Simulation summary

According to DFT-r2SCAN, Sn4SeS7 (space group R3m) has a calculated band gap of 1.2 eV.